DFT results

gaseous SbO(OH) (name: hydroxooxoantimony) was studied in ωB97M-V without VV10//ωB97X-D3(BJ) (remark: not checked against measurements), where its mean static electronic polarizability volume α′ equals 6.63 Å³.
gaseous RhBr(CO)2 (name: bromodicarbonylrhodium) was studied in ωB97M-V without VV10//ωB97X-D3(BJ) (remark: not checked against measurements), where its mean static electronic polarizability volume α′ equals 13.1 Å³.
Within ωB97M-V without VV10//ωB97X-D3(BJ), gaseous ZnMe(iPr) (name: isopropyl(methyl)zinc) (remark: not checked against measurements) is found to have a mean static electronic polarizability volume α′ of 11.7 Å³.
gaseous SeOF4 (name: tetrafluorooxoselenium) was studied in ωB97M-V without VV10//ωB97X-D3(BJ) (remark: not checked against measurements), where its mean static electronic polarizability volume α′ equals 5.42 Å³.
gaseous TaOBr2 (name: dibromooxotantalum) was studied in ωB97M-V without VV10//ωB97X-D3(BJ) (remark: not checked against measurements), where its mean static electronic polarizability volume α′ equals 12.6 Å³.
gaseous TiCp(OMe)3 (name: (cyclopentadienyl)trimethoxotitanium) was studied in ωB97M-V without VV10//ωB97X-D3(BJ) (remark: not checked against measurements), where its mean static electronic polarizability volume α′ equals 21.0 Å³.
gaseous HfH (name: hafnium monohydride) was studied in ωB97M-V without VV10//ωB97X-D3(BJ) (remark: not checked against measurements), where its mean static electronic polarizability volume α′ equals 13.2 Å³.
gaseous RuCl2Br2 (name: dibromodichlororuthenium) was studied in ωB97M-V without VV10//ωB97X-D3(BJ) (remark: not checked against measurements), where its mean static electronic polarizability volume α′ equals 18.0 Å³.
gaseous GeH(vinyl) (name: hydrido(vinyl)germanium) was studied in ωB97M-V without VV10//ωB97X-D3(BJ) (remark: not checked against measurements), where its mean static electronic polarizability volume α′ equals 9.28 Å³.
gaseous AlF2 (name: aluminium difluoride) was studied in ωB97M-V without VV10//ωB97X-D3(BJ) (remark: not checked against measurements), where its mean static electronic polarizability volume α′ equals 4.71 Å³.
Within ωB97M-V without VV10//ωB97X-D3(BJ), gaseous CMe2 (name: dimethylcarbon) (remark: not checked against measurements; a ground state's spin is unsure) is found to have a mean static electronic polarizability volume α′ of 6.43 Å³.
Within ωB97M-V without VV10//ωB97X-D3(BJ), gaseous MoCl(OMe) (name: chloro(methoxo)molybdenum) (remark: not checked against measurements) is found to have a mean static electronic polarizability volume α′ of 11.8 Å³.
gaseous ZnEtF (name: ethylfluorozinc) was studied in ωB97M-V without VV10//ωB97X-D3(BJ) (remark: not checked against measurements), where its mean static electronic polarizability volume α′ equals 7.31 Å³.
gaseous AlH2(nBu) (name: butyldihydridoaluminium) was studied in ωB97M-V without VV10//ωB97X-D3(BJ) (remark: not checked against measurements), where its mean static electronic polarizability volume α′ equals 11.9 Å³.
Within ωB97M-V without VV10//ωB97X-D3(BJ), gaseous PtMe (name: methylplatinum) (remark: not checked against measurements) is found to have a mean static electronic polarizability volume α′ of 7.64 Å³.
Within ωB97M-V without VV10//ωB97X-D3(BJ), gaseous In(O2CH) (name: (formato)indium) (remark: not checked against measurements) is found to have a mean static electronic polarizability volume α′ of 8.83 Å³.